DFT results

## HfK4Te4 [P42/nmc, no. 137]
r2SCAN+rVV10 results
Hf quadrupolar coupling magnitude: 271 MHz
highest Hf NQR frequency: 58.1 MHz
EFG tensor eigenvalue Vzz for Te: -3.38 ×10²¹ V/m²
η of the EFG at Te: 0.91

## NaSi2N3 [Cmc21, no. 36]
HSE06 results
computed Eg^dir: 5.83 eV
computed electronic band gap Eg with SOC included: 5.76 eV

## Nd2Te3 [Pnma, no. 62]
HSE06 results
remark: 4f levels left out
computed Eg^dir: 0.37 eV
observed: Nd2Te3 (Th3P4 type, I-43d): band gap = 0.6 eV

## Sn2InAgSr [I-4m2, no. 119]
r2SCAN results
formation energy per atom: -0.34 eV/atom

## IrScMnO6 [P-31c, no. 163]
HSE06 results
magnitude of the largest Mn magnetic moment within atomic spheres: 2.98 Bohr magnetons
magnitude of the largest Ir magnetic moment within atomic spheres: 0.88 Bohr magnetons
magnitude of the largest O magnetic moment within atomic spheres: 0.19 Bohr magnetons

## Zr4O5N2 [P1, no. 1]
r2SCAN results
minimum Zr–N interatomic distance: 2.06 angstrom
minimum Zr–O interatomic distance: 2.08 angstrom

## Ir2Eu2GeC [Immm, no. 71]
r2SCAN results
magnetisation μ0M: 1.31 T
P(EF): 70 %

## La4As2PTe [P2/m, no. 10]
r2SCAN+rVV10 results
DOS-weighted average of E − EF over occupied As 4p states: -2.35 eV
P 3p orbital occupancy per atom: 3.9
DOS-weighted average of E − EF over occupied P 3p states: -2.32 eV
Te 5s orbital occupancy per atom: 1.5
DOS-weighted average of E − EF over occupied Te 5s states: -11.93 eV
Te 5p orbital occupancy per atom: 4.3